Relaxed structures from a DFT study of N on As's site at the Ga core of the Lomer edge dislocation in GaAs (F-43m)

They can include metastable forms and reference structures, such as a clean host or a free molecule. Learned potentials proposed many of the starting structures, and made any amorphous part.

The defect in the dipole's cell (As279Ga280N), relaxed in r2SCAN:
560
Lattice="19.9079 -20.1493 -2.0116 19.9108 20.1493 1.9971 0 0 16.0337" pbc="T T T"
As 10.615 -5.328 -0.118
Ga 9.405 -1.329 -0.058
Ga 11.826 -1.329 -0.058
Ga 19.946 -18 -0.008
As 22.045 -16.569 -0.009
As 18.07 -16.506 -0.009
Ga 24.431 -12.292 -0.007
Ga 20.432 -12.247 -0.009
Ga 16.517 -12.106 -0.022
Ga 12.629 -11.968 -0.009
As 26.51 -10.89 -0.01
As 22.451 -10.816 -0.009
As 10.615 -10.666 -0.005
As 18.524 -10.748 -0.009
As 14.607 -10.628 -0.037
Ga 8.657 -6.666 -0.008
Ga 12.574 -6.665 -0.01
Ga 16.491 -6.559 -0.005
Ga 20.364 -6.475 -0.008
Ga 24.376 -6.469 -0.01
Ga 28.467 -6.38 -0.011
Ga 32.583 -6.38 -0.012
As 6.735 -5.227 -0.01
As 14.496 -5.227 -0.012
As 18.353 -5.036 -0.007
As 22.316 -5.028 -0.009
As 26.356 -4.976 -0.01
As 34.694 -4.976 -0.012
As 30.525 -4.856 -0.011
Ga 5.557 -0.829 -0.001
Ga 15.674 -0.829 -0.006
Ga 1.54 -0.744 -0.002
Ga 19.691 -0.743 -0.008
Ga 23.727 -0.698 -0.009
Ga 37.323 -0.698 -0.014
Ga 27.818 -0.62 -0.011
Ga 33.232 -0.619 -0.013
Ga 10.615 -4.036 1.949
As 19.55 -19.399 1.998
Ga 18.281 -15.079 1.991
Ga 22.256 -15.144 1.995
As 24.355 -13.756 1.994
As 20.327 -13.671 1.995
As 16.465 -13.495 1.986
Ga 18.528 -9.358 1.997
Ga 22.454 -9.369 1.995
Ga 26.5 -9.398 1.994
Ga 10.615 -9.326 2
Ga 14.616 -9.318 1.993
As 8.615 -8.001 1.999
As 12.615 -8.001 1.997
As 16.577 -7.93 1.997
As 20.471 -7.9 1.996
As 24.464 -7.932 1.994
As 28.511 -7.879 1.993
Ga 6.84 -3.876 1.997
Ga 14.392 -3.875 1.996
Ga 18.163 -3.625 1.997
Ga 22.131 -3.596 1.996
Ga 26.221 -3.519 1.994
Ga 34.829 -3.519 1.992
Ga 30.525 -3.361 1.993
As 8.786 -2.527 1.99
As 12.445 -2.527 1.99
As 5.12 -2.221 2.002
As 16.111 -2.22 1.997
As 20.051 -2.146 1.998
As 24.059 -2.116 1.996
As 36.99 -2.116 1.991
As 28.223 -2.022 1.994
As 32.827 -2.022 1.992
Ga 8.195 1.867 1.987
Ga 13.037 1.867 1.984
Ga 4.054 2.09 2.002
Ga 17.179 2.091 1.996
Ga 21.194 2.149 1.996
Ga 25.13 2.209 1.995
Ga 35.922 2.21 1.989
Ga 28.793 2.684 1.994
Ga 32.26 2.685 1.992
As 10.616 3.085 1.995
As 6.252 3.439 1.993
As 14.979 3.439 1.99
As 19.096 3.58 1.997
As 23.071 3.643 1.995
As 26.77 3.937 1.994
As 34.281 3.937 1.991
As 30.526 4.281 1.993
Ga 8.6 7.709 2.002
Ga 12.634 7.709 2.001
Ga 16.71 7.857 2.001
Ga 20.71 7.902 1.996
Ga 24.624 8.043 1.979
Ga 28.512 8.181 1.99
As 10.616 9.236 2.001
As 14.631 9.259 2
As 18.69 9.332 1.998
As 22.617 9.401 1.993
As 26.533 9.521 1.963
Ga 24.65 13.591 1.996
Ga 16.766 13.68 1.999
Ga 20.777 13.674 1.997
As 18.825 15.122 1.997
As 22.788 15.113 1.996
Ga 19.942 -17.993 4.002
As 22.044 -16.567 4
As 18.066 -16.495 4.001
Ga 24.433 -12.294 3.996
Ga 20.437 -12.248 4
Ga 16.536 -12.13 4.002
Ga 12.63 -11.971 4.003
As 26.512 -10.891 3.997
As 18.529 -10.751 4.001
As 22.455 -10.817 3.997
As 10.615 -10.668 4.004
As 14.631 -10.663 4.002
Ga 8.642 -6.663 4.005
Ga 12.588 -6.663 4.003
Ga 16.499 -6.565 4.002
Ga 20.369 -6.476 4
Ga 24.378 -6.47 3.998
Ga 28.468 -6.381 3.997
Ga 32.582 -6.381 3.996
As 10.615 -5.34 4.005
As 6.724 -5.229 4.005
As 14.506 -5.229 4.003
As 18.357 -5.038 4.001
As 22.319 -5.028 4
As 26.357 -4.976 3.998
As 34.693 -4.976 3.996
As 30.525 -4.856 3.997
Ga 9.399 -1.263 4.005
Ga 11.831 -1.263 4.005
Ga 5.551 -0.833 4.007
Ga 15.679 -0.832 4.002
Ga 1.536 -0.74 4.009
Ga 19.695 -0.74 4.002
Ga 23.729 -0.696 4
Ga 37.321 -0.696 3.995
Ga 27.819 -0.617 3.999
Ga 33.231 -0.617 3.997
As 7.753 0.507 4.007
As 13.477 0.507 4.003
As 3.677 0.689 4.008
As 17.553 0.69 4.001
As 21.589 0.75 4.002
As 25.623 0.821 4.001
As 35.428 0.822 3.995
As 29.282 1.347 3.999
As 31.77 1.349 3.998
Ga 10.616 4.612 4.005
Ga 6.413 4.88 4.006
Ga 14.82 4.88 4.003
Ga 18.885 5.005 4.001
Ga 22.861 5.07 3.994
Ga 26.681 5.313 3.996
Ga 34.371 5.314 3.994
Ga 30.526 5.587 3.994
As 8.584 6.199 4.005
As 12.649 6.198 4.004
As 16.786 6.393 4.002
As 20.814 6.478 4
As 24.676 6.654 3.987
As 28.516 6.846 3.995
As 32.536 6.847 3.993
Ga 10.617 10.742 4.004
Ga 14.642 10.751 4.003
Ga 18.688 10.78 4.002
Ga 22.614 10.792 3.999
Ga 26.525 10.83 3.993
As 16.678 12.217 4.003
As 20.67 12.249 4.001
As 24.565 12.219 3.997
As 12.63 12.27 4.004
Ga 22.979 16.524 4.001
Ga 19.011 16.554 4.002
As 21.091 18.003 4.002
As 19.552 -19.4 6.005
Ga 18.279 -15.078 6.01
Ga 22.253 -15.142 6.004
As 20.325 -13.669 6.005
As 24.346 -13.744 6.003
As 16.463 -13.494 6.018
Ga 18.528 -9.358 6.006
Ga 22.454 -9.37 6.002
Ga 26.499 -9.398 6.001
Ga 10.615 -9.326 6.008
Ga 14.616 -9.318 6.011
As 8.615 -8.002 6.011
As 12.615 -8.001 6.009
As 16.577 -7.931 6.008
As 20.471 -7.901 6.004
As 24.464 -7.932 6.002
As 28.511 -7.879 6.001
Ga 6.84 -3.876 6.013
Ga 14.391 -3.875 6.012
Ga 18.163 -3.625 6.005
Ga 22.132 -3.596 6.004
Ga 26.221 -3.52 6.002
Ga 34.829 -3.52 6
Ga 30.525 -3.361 6.001
As 8.786 -2.526 6.019
As 12.444 -2.527 6.02
As 5.12 -2.221 6.012
As 16.111 -2.22 6.007
As 20.051 -2.147 6.005
As 24.059 -2.117 6.004
As 36.99 -2.116 5.999
As 28.223 -2.022 6.002
As 32.827 -2.022 6
Ga 8.194 1.868 6.026
Ga 13.038 1.867 6.023
Ga 4.053 2.091 6.013
Ga 17.18 2.092 6.007
Ga 21.198 2.156 6.005
Ga 25.13 2.213 6.004
Ga 35.922 2.214 5.999
Ga 28.793 2.689 6.002
Ga 32.259 2.691 6.001
As 10.616 3.086 6.014
As 6.252 3.44 6.019
As 14.98 3.439 6.016
As 19.097 3.582 6.006
As 23.075 3.654 6.005
As 26.77 3.941 6.002
As 34.282 3.942 6
As 30.526 4.288 6.001
Ga 8.6 7.709 6.008
Ga 12.633 7.709 6.007
Ga 16.708 7.856 6.004
Ga 20.705 7.901 6.004
Ga 24.605 8.019 6.003
Ga 28.511 8.178 6.002
As 10.616 9.236 6.008
As 14.629 9.259 6.006
As 18.686 9.331 6.005
As 22.612 9.398 6.003
As 26.51 9.486 6.002
Ga 24.642 13.584 6.003
Ga 16.764 13.679 6.007
Ga 20.773 13.673 6.005
As 18.822 15.122 6.006
As 22.784 15.111 6.005
Ga 10.615 -4.035 6.06
Ga 19.945 -17.999 8.009
As 22.042 -16.566 8.008
As 18.069 -16.504 8.009
Ga 24.429 -12.288 8.008
Ga 20.431 -12.247 8.01
Ga 16.516 -12.106 8.026
Ga 12.629 -11.968 8.016
As 26.509 -10.888 8.007
As 22.448 -10.814 8.009
As 10.615 -10.666 8.013
As 18.523 -10.748 8.013
As 14.607 -10.627 8.042
Ga 8.657 -6.667 8.018
Ga 12.574 -6.666 8.016
Ga 16.491 -6.559 8.009
Ga 20.365 -6.476 8.008
Ga 24.376 -6.47 8.007
Ga 28.467 -6.381 8.006
Ga 32.583 -6.381 8.005
As 6.735 -5.228 8.021
As 14.496 -5.228 8.019
As 18.353 -5.037 8.009
As 22.316 -5.028 8.009
As 26.356 -4.977 8.006
As 34.694 -4.977 8.004
As 30.525 -4.856 8.005
Ga 5.556 -0.829 8.015
Ga 15.674 -0.829 8.01
Ga 1.539 -0.742 8.016
Ga 19.692 -0.742 8.009
Ga 23.728 -0.697 8.008
Ga 37.323 -0.696 8.003
Ga 27.818 -0.618 8.006
Ga 33.232 -0.618 8.004
As 7.774 0.474 8.04
As 13.456 0.474 8.037
As 3.679 0.689 8.017
As 17.551 0.69 8.01
As 21.587 0.749 8.008
As 25.622 0.82 8.008
As 35.429 0.822 8.002
As 29.282 1.347 8.004
As 31.771 1.349 8.003
Ga 10.616 4.622 8.014
Ga 6.403 4.9 8.014
Ga 14.83 4.9 8.01
Ga 18.888 5.007 8.01
Ga 22.863 5.071 8.014
Ga 26.682 5.314 8.008
Ga 34.371 5.315 8.006
Ga 30.526 5.588 8.008
As 8.582 6.205 8.014
As 12.651 6.205 8.012
As 16.794 6.405 8.011
As 20.816 6.48 8.01
As 24.678 6.655 8.019
As 28.516 6.847 8.009
As 32.536 6.847 8.007
Ga 10.617 10.742 8.012
Ga 14.642 10.751 8.011
Ga 18.687 10.778 8.01
Ga 22.614 10.792 8.008
Ga 26.525 10.83 8.012
As 16.678 12.217 8.011
As 20.67 12.248 8.009
As 24.565 12.219 8.008
As 12.63 12.27 8.012
Ga 22.979 16.524 8.009
Ga 19.01 16.553 8.01
As 21.091 18.002 8.009
As 10.615 -5.33 8.127
Ga 9.405 -1.328 8.068
Ga 11.826 -1.329 8.068
As 19.551 -19.401 10.013
Ga 18.283 -15.086 10.013
Ga 22.254 -15.143 10.013
As 20.325 -13.671 10.013
As 24.346 -13.743 10.012
As 16.467 -13.506 10.016
Ga 18.516 -9.356 10.017
Ga 22.446 -9.366 10.013
Ga 26.496 -9.397 10.011
Ga 10.615 -9.32 10.01
As 16.564 -7.925 10.015
As 20.459 -7.897 10.015
As 24.458 -7.93 10.011
As 28.509 -7.879 10.01
Ga 6.832 -3.869 10.032
Ga 14.399 -3.869 10.03
Ga 18.154 -3.625 10.013
Ga 22.126 -3.596 10.013
Ga 26.218 -3.52 10.011
Ga 34.832 -3.52 10.009
Ga 30.525 -3.362 10.01
As 5.122 -2.212 10.019
As 16.108 -2.211 10.014
As 20.045 -2.149 10.015
As 24.056 -2.118 10.012
As 36.994 -2.118 10.007
As 28.221 -2.023 10.01
As 32.829 -2.023 10.008
Ga 8.183 1.898 10.018
Ga 13.049 1.899 10.015
Ga 4.051 2.095 10.02
Ga 17.182 2.095 10.013
Ga 21.196 2.151 10.012
Ga 25.131 2.21 10.013
Ga 35.921 2.21 10.007
Ga 28.793 2.684 10.009
Ga 32.259 2.685 10.008
As 10.616 3.097 10.019
As 6.241 3.458 10.017
As 14.991 3.458 10.014
As 19.099 3.583 10.014
As 23.072 3.644 10.013
As 26.771 3.937 10.011
As 34.281 3.938 10.008
As 30.526 4.281 10.008
Ga 8.599 7.713 10.018
Ga 12.634 7.713 10.016
Ga 16.713 7.861 10.016
Ga 20.71 7.902 10.015
Ga 24.625 8.043 10.027
Ga 28.512 8.181 10.015
As 10.617 9.238 10.017
As 14.632 9.261 10.016
As 18.692 9.335 10.016
As 22.618 9.402 10.015
As 26.533 9.521 10.042
Ga 24.651 13.59 10.01
Ga 16.766 13.679 10.015
Ga 20.777 13.673 10.014
As 18.825 15.121 10.015
As 22.788 15.112 10.013
Ga 14.572 -9.263 10.055
As 8.669 -7.925 10.075
As 12.56 -7.924 10.073
As 8.836 -2.62 10.09
As 12.394 -2.621 10.09
Ga 10.615 -4.219 10.342
Ga 19.945 -17.999 12.018
As 22.042 -16.566 12.017
As 18.069 -16.505 12.017
Ga 24.43 -12.289 12.017
Ga 20.434 -12.248 12.017
Ga 16.531 -12.125 12.019
Ga 12.621 -11.973 12.02
As 26.509 -10.888 12.015
As 18.525 -10.751 12.019
As 22.45 -10.815 12.016
As 10.615 -10.661 12.021
As 14.619 -10.661 12.019
Ga 16.421 -6.568 12.019
Ga 8.947 -6.452 12.021
Ga 12.283 -6.452 12.02
Ga 20.33 -6.471 12.017
Ga 24.362 -6.469 12.015
Ga 28.464 -6.381 12.015
Ga 32.586 -6.381 12.014
N 10.615 -5.372 12.021
As 6.831 -5.239 12.022
As 14.399 -5.24 12.02
As 18.296 -5.04 12.018
As 22.294 -5.03 12.017
As 26.347 -4.977 12.015
As 34.702 -4.978 12.013
As 30.525 -4.857 12.014
Ga 9.395 -1.226 12.021
Ga 11.836 -1.226 12.021
Ga 5.549 -0.824 12.024
Ga 15.681 -0.823 12.019
Ga 1.538 -0.741 12.024
Ga 19.694 -0.74 12.018
Ga 23.728 -0.697 12.016
Ga 37.322 -0.697 12.011
Ga 27.818 -0.619 12.014
Ga 33.232 -0.619 12.012
As 7.74 0.525 12.023
As 13.49 0.526 12.02
As 3.674 0.694 12.025
As 17.557 0.694 12.018
As 21.588 0.748 12.017
As 25.623 0.819 12.016
As 35.429 0.82 12.011
As 29.282 1.345 12.013
As 31.77 1.347 12.012
Ga 10.616 4.626 12.022
Ga 6.403 4.901 12.023
Ga 14.83 4.901 12.02
Ga 18.887 5.007 12.018
Ga 22.858 5.063 12.017
Ga 26.683 5.31 12.016
Ga 34.369 5.311 12.013
Ga 30.526 5.58 12.013
As 8.581 6.207 12.022
As 12.651 6.207 12.021
As 16.794 6.406 12.02
As 20.816 6.478 12.018
As 24.674 6.643 12.017
As 28.518 6.841 12.015
As 32.533 6.841 12.013
Ga 10.617 10.744 12.022
Ga 14.645 10.753 12.021
Ga 18.696 10.783 12.021
Ga 22.625 10.794 12.019
As 16.683 12.218 12.02
As 24.578 12.224 12.016
As 12.632 12.271 12.021
As 20.682 12.252 12.02
Ga 22.988 16.524 12.017
Ga 19.016 16.553 12.019
As 21.097 18.001 12.019
Ga 26.568 10.885 12.056
Ga 10.615 -4.218 13.7
As 19.554 -19.403 14.021
Ga 18.284 -15.086 14.022
Ga 22.254 -15.143 14.022
As 20.326 -13.672 14.021
As 24.347 -13.745 14.021
As 16.467 -13.506 14.022
Ga 18.517 -9.356 14.02
Ga 22.447 -9.367 14.02
Ga 26.496 -9.398 14.02
Ga 10.615 -9.32 14.031
Ga 14.573 -9.264 13.983
As 8.67 -7.924 13.969
As 12.56 -7.924 13.967
As 16.564 -7.925 14.023
As 20.46 -7.898 14.02
As 24.458 -7.931 14.02
As 28.509 -7.879 14.019
Ga 6.832 -3.869 14.012
Ga 14.399 -3.869 14.01
Ga 18.153 -3.625 14.022
Ga 22.126 -3.596 14.02
Ga 26.218 -3.52 14.019
Ga 34.832 -3.52 14.017
Ga 30.525 -3.362 14.018
As 8.836 -2.619 13.953
As 12.394 -2.62 13.953
As 5.123 -2.212 14.028
As 16.108 -2.212 14.023
As 20.044 -2.149 14.02
As 24.056 -2.118 14.02
As 36.994 -2.118 14.015
As 28.221 -2.023 14.018
As 32.829 -2.023 14.016
Ga 8.183 1.898 14.028
Ga 13.049 1.898 14.025
Ga 4.051 2.095 14.03
Ga 17.182 2.095 14.023
Ga 21.196 2.15 14.021
Ga 25.13 2.208 14.021
Ga 35.922 2.209 14.015
Ga 28.793 2.682 14.018
Ga 32.259 2.684 14.017
As 10.616 3.097 14.024
As 6.241 3.458 14.029
As 14.991 3.458 14.026
As 19.099 3.583 14.023
As 23.072 3.644 14.021
As 26.771 3.935 14.019
As 34.28 3.936 14.017
As 30.526 4.28 14.018
Ga 8.599 7.713 14.027
Ga 12.634 7.712 14.026
Ga 16.712 7.86 14.024
Ga 20.708 7.901 14.022
Ga 24.609 8.024 14.02
Ga 28.52 8.176 14.019
As 10.617 9.238 14.026
As 14.632 9.261 14.025
As 18.691 9.334 14.024
As 22.616 9.399 14.021
As 26.521 9.488 14.02
Ga 24.721 13.581 14.02
Ga 16.78 13.68 14.024
Ga 20.812 13.678 14.022
As 18.848 15.12 14.022
As 22.845 15.109 14.021
As 7.774 0.473 16.007
As 13.456 0.474 16.003
As 3.68 0.688 16.032
As 17.551 0.689 16.025
As 21.586 0.746 16.025
As 25.622 0.818 16.025
As 35.429 0.82 16.019
As 29.282 1.345 16.023
As 31.77 1.346 16.022
Ga 10.616 4.621 16.029
Ga 6.403 4.9 16.033
Ga 14.83 4.9 16.03
Ga 18.887 5.006 16.027
Ga 22.858 5.063 16.026
Ga 26.683 5.31 16.022
Ga 34.369 5.31 16.02
Ga 30.526 5.58 16.022
As 8.582 6.205 16.031
As 12.651 6.205 16.029
As 16.794 6.404 16.029
As 20.816 6.477 16.026
As 24.674 6.643 16.022
As 28.518 6.841 16.023
As 32.533 6.841 16.021
Ga 10.617 10.743 16.03
Ga 14.645 10.752 16.029
Ga 18.695 10.781 16.027
Ga 22.625 10.794 16.022
Ga 26.569 10.885 15.984
As 16.683 12.218 16.028
As 24.577 12.224 16.024
As 12.632 12.27 16.03
As 20.682 12.252 16.025
Ga 22.989 16.524 16.026
Ga 19.016 16.553 16.026
As 21.097 18 16.024
